1. Rb2InNpO6 in Fm-3m: r²SCAN field gradient Vzz (Rb) 0.00 ×10²¹ V/m², field gradient Vzz (In) 0.00 ×10²¹ V/m², field gradient Vzz (Np) 0.00 ×10²¹ V/m², field gradient Vzz (O) 6.94 ×10²¹ V/m², field gradient's asymmetry (O) 0.00, quadrupole coupling size (O) 4.30 MHz
2. Li₃AlN₂ in Ia-3: r²SCAN field gradient Vzz (Li) 0.089 ×10²¹ V/m², field gradient's asymmetry (Li) 0.11, quadrupole coupling size (Li) 0.086 MHz, highest NQR line (Li) 0.043 MHz, field gradient Vzz (Al) -0.28 ×10²¹ V/m², field gradient's asymmetry (Al) 0.00
3. Sc₃Ni₂In in P4/mmm: r²SCAN field gradient Vzz (Ni) 0.64 ×10²¹ V/m², field gradient's asymmetry (Ni) 0.00, quadrupole coupling size (Ni) 2.51 MHz, highest NQR line (Ni) 1.26 MHz, field gradient Vzz (In) -7.84 ×10²¹ V/m², field gradient's asymmetry (In) 0.00
4. YScHf₂As₄ in P2/m: r²SCAN field gradient Vzz (Y) 0.62 ×10²¹ V/m², field gradient's asymmetry (Y) 0.63, field gradient Vzz (Sc) 0.48 ×10²¹ V/m², field gradient's asymmetry (Sc) 0.34, quadrupole coupling size (Sc) 2.58 MHz, highest NQR line (Sc) 0.546 MHz
5. Ra₂OsO₆ in Fm-3m: r²SCAN field gradient Vzz (Ra) 0.00 ×10²¹ V/m², field gradient Vzz (Os) 0.00 ×10²¹ V/m², field gradient Vzz (O) 0.86 ×10²¹ V/m², field gradient's asymmetry (O) 0.00, quadrupole coupling size (O) 0.533 MHz, highest NQR line (O) 0.160 MHz
6. Mg₅Rh₂Ir in I4/mmm: r²SCAN field gradient Vzz (Rh) 4.89 ×10²¹ V/m², field gradient's asymmetry (Rh) 0.23
7. Y₄W₂Zn₃C₃ in C2/c: r²SCAN field gradient Vzz (W) 16.6 ×10²¹ V/m², field gradient's asymmetry (W) 0.10
8. La₈Zn₂In in C2/m: r²SCAN field gradient Vzz (Zn) -2.17 ×10²¹ V/m², field gradient's asymmetry (Zn) 0.23, quadrupole coupling size (Zn) 6.41 MHz, highest NQR line (Zn) 1.90 MHz, field gradient Vzz (In) -6.07 ×10²¹ V/m², field gradient's asymmetry (In) 0.14